Simulation summary

| compound | case | method | remark | initial-state ΔBE(O 1s) vs. the O mean in the defect-free film [eV] | initial-state O 1s core-level binding energy shift relative to the same atom in the defect-free structure [eV] |
|---|---|---|---|---|---|
| low-density a-InGaZnO<sub>4</sub> (ρ = 5.53 g/cm³) | O atom (bonded to 3 In and 1 Zn; 3.05 Å from the defect) at interstitial H (charge +1; as a hydroxyl; nearest metals In at 2.6 Å, In at 2.7 Å, Zn at 2.8 Å, Zn at 3.0 Å and In at 3.1 Å) | r2SCAN | not checked against measurements; a learned potential made the glass; without the cell's charged background, about 0.2 eV higher per unit of positive charge; with the core hole its sign may differ | -0.06 | -0.15 |